Calculated properties

| crystal | symmetry | expt. | functional | remark | result |
|---|---|---|---|---|---|
| In$_2$BiSe$_4$ | Imma, No. 74 | - | r2SCAN+rVV10 | - | highest phonon frequency 193 cm-1; mean phonon frequency 104 cm-1; Debye temperature of the mean phonon frequency 200 K; widest phonon gap 0 cm-1; zero point energy 19.4 meV/atom; isochoric specific heat at 298 K 0.226 J/(g K) |
| hydrogen iodide (HI) | C2/c, No. 15 | HI (phase not stated): Debye temperature = 73 K (calorimetric, from low-temperature heat capacity) | r2SCAN+rVV10 | - | highest phonon frequency 2066 cm-1; highest longitudinal phonon frequency at gamma 2065 cm-1; mean phonon frequency 471 cm-1; Debye temperature of the mean phonon frequency 903 K; widest phonon gap 1518 cm-1; zero point energy 87.5 meV/atom |
| MgTe | Pmmn | MgTe (phase not stated): zone-centre LO phonon = 292 cm⁻¹ (300 K, Raman spectroscopy) | r2SCAN+rVV10 | - | highest phonon frequency 311 cm-1; highest longitudinal phonon frequency at gamma 299 cm-1; mean phonon frequency 156 cm-1; Debye temperature of the mean phonon frequency 300 K; widest phonon gap 39 cm-1; zero point energy 29.0 meV/atom |
| VMn$_2$O$_6$ | P4$_2$/mnm, No. 136 | - | r2SCAN+U | may be too low, without LO-TO splitting | highest phonon frequency 757 cm-1 |
| Mn$_6$Si$_2$B | P-62m, No. 189 | - | r2SCAN | - | highest phonon frequency 615 cm-1; mean phonon frequency 268 cm-1; Debye temperature of the mean phonon frequency 513 K; widest phonon gap 164 cm-1; zero point energy 49.8 meV/atom; isochoric specific heat at 298 K 0.487 J/(g K) |
| laihunite (Fe$_3$Si$_2$O$_8$) | - | - | r2SCAN+U | - | highest phonon frequency 1038 cm-1; highest longitudinal phonon frequency at gamma 1038 cm-1; mean phonon frequency 446 cm-1; Debye temperature of the mean phonon frequency 856 K; widest phonon gap 157 cm-1; zero point energy 83.0 meV/atom |
| ErNa$_3$Cl$_6$ | P2$_1$/c, No. 14 | - | r2SCAN+rVV10 | - | highest phonon frequency 301 cm-1; highest longitudinal phonon frequency at gamma 301 cm-1; mean phonon frequency 145 cm-1; Debye temperature of the mean phonon frequency 278 K; widest phonon gap 7 cm-1; zero point energy 27.0 meV/atom |
| FeScC$_2$ | P4/nmm, No. 129 | - | r2SCAN | - | highest phonon frequency 1294 cm-1; mean phonon frequency 406 cm-1; Debye temperature of the mean phonon frequency 780 K; widest phonon gap 613 cm-1; zero point energy 75.6 meV/atom; isochoric specific heat at 298 K 0.592 J/(g K) |
| CuCoGaF6 | P-31c | - | r2SCAN+U | may be too low, without LO-TO splitting | highest phonon frequency 508 cm-1 |
| FeSi-type ruthenium monosilicide | P2$_1$3, No. 198 | - | r2SCAN | - | highest phonon frequency 480 cm-1; highest longitudinal phonon frequency at gamma 466 cm-1; mean phonon frequency 271 cm-1; Debye temperature of the mean phonon frequency 519 K; widest phonon gap 53 cm-1; zero point energy 50.3 meV/atom |
| Al$_9$Fe$_2$Si$_4$O$_{24}$ | C2/m, No. 12 | - | r2SCAN+U | has imaginary modes; may be too low, without LO-TO splitting | highest phonon frequency 1012 cm-1 |
| WScN$_3$ | P2$_1$/m, No. 11 | - | r2SCAN | - | highest phonon frequency 1019 cm-1; highest longitudinal phonon frequency at gamma 1019 cm-1; mean phonon frequency 414 cm-1; Debye temperature of the mean phonon frequency 795 K; widest phonon gap 0 cm-1; zero point energy 77.0 meV/atom |